First-principles data

Compound & Symmetry & System & Functional & Remark & Result \\
\hline
Nb$_4$CdCaO$_{12}$ & C2/m & uniaxially strained by -1% along [010] & DFT-PBEsol & doubtful & directionally averaged hole effective mass (harmonic mean) 1.359 mₑ \\
TbMnSb2 & P4/nmm & -1.2% biaxial strain in the (001) plane & DFT-PBEsol & - & mean density of states in a window of roughly ±0.2 eV centred on E$_F$ 2.312 states/eV per atom; spin polarization near the Fermi level -61.86 %; largest local spin magnetic moment μ$_{spin}$ 5.810 μ_B; strain-induced change in total energy 2.887 meV/atom; mean in-plane stress σ$_∥$ (positive = tensile) -1.739 GPa \\
SbAl$_7$P$_2$As$_6$ & Pm & - & LAK & - & m$_e$* 0.34 mₑ \\
FeYSr$_2$O$_6$ & Fm-3m & - & DFT-PBEsol & - & Poisson's ratio ν$_H$ in the Hill approximation 0.317; isotropic aggregate V$_P$ 6.654 km s⁻¹; v$_t$ (polycrystal) 3.443 km s⁻¹; θ$_D$ from the mean sound velocity 490.1 K \\